Cd2ZnO3 (space group Imm2, No. 44)
functional: DFT-PBEsol
Hill-averaged shear modulus GH: 21.73 GPa
Hill-averaged Young's modulus: 61.37 GPa
Poisson's ratio (Hill): 0.412

WPt4 (space group C2/m)
functional: DFT-PBEsol
DOS near EF (about ±0.4 eV): 0.829 states/eV per atom

La3PdZn, (110) thin film, slab thickness of about 10 Å, indexed in the ordered cell, La atoms nearest the surface replaced with Y
functional: vdW-DF-C09
electron work function: 2.4 eV

Be4SiC3N8 (space group C2, No. 5)
functional: RPA@r2SCAN
excess enthalpy over a mechanical mixture of I-42d BeCN2 and I-42d BeSiN2: 74.22 meV/atom

Ba3Cu2Fe2O5Se2 (space group I4/mmm, No. 139), neutral selenium monovacancy (VSe), simulation box of 28 atoms
functional: DFT-HSE06
remark: not the ground state
DOS near EF (about ±0.4 eV): 0.129 states/eV per atom
spin polarization P close to the Fermi level: -67.53 %
M_tot per cell: 19.99 μB
maximum local spin moment: 4.064 μB

YRuGa3 (space group Pm-3m, No. 221), indium-for-gallium substitution (InGa) (10-fold site), 1/18 substitution
functional: HISS
DOS near EF (about ±0.4 eV): 0.304 states/eV per atom

ZrTi2N (space group Cmmm), Hf substituting for Ti, 1 in 18
functional: r2SCAN+D3(BJ)-ATM+SOC
DOS near EF (about ±0.4 eV): 0.550 states/eV per atom

Sc3Ga2N5 (space group Immm), (010) surface, 8.9 Å film
functional: DFT-PBEsol
specific surface energy: 1.1 J/m2

Pt4Ag (space group R-3m), neutral Ag vacancy, 35-atom cell, Ag-rich
functional: DFT-HSE06
remark: doubtful: it includes the strain energy of another functional's geometry
E_form: 1.0 eV

HgPo (space group P3121), (10-10) surface, 5.3 Å film
functional: rev-vdW-DF2
ionization potential: 4.7 eV

BeMg3S4 (space group I-42m)
functional: DFT-PBEsol
me*: 0.44 m0

Ba4PbSeI2 (space group P2/m, No. 10), sulfur-for-iodine substitution (SI) (site 1 of 2), 1/8 substitution
functional: DFT-r2SCAN
energy of substitution: -0.3 eV